A Zn atom (bonded to 4 O; 3.79 Å from the defect) at an O vacancy holding one H (charge -1; as H on metal; the missing O was bonded to 1 In, 1 Ga and 2 Zn; nearest metals Zn at 1.9 Å, Ga at 1.9 Å, In at 2.3 Å, Zn at 2.4 Å and Ga at 3.5 Å) in reduced-density amorphous InGaZnO4 (ρ = 5.53 g cm⁻³) was studied in LAK on r2SCAN geometries (remark: such values missed their lab check; a learned potential made the glass; it may ionize in a larger cell; metals trap two of the electrons, and in HSE06 such forms are almost never as stable as charge +1), where its ⁶⁷Zn quadrupole coupling constant (C_Q) equals 36.3 MHz.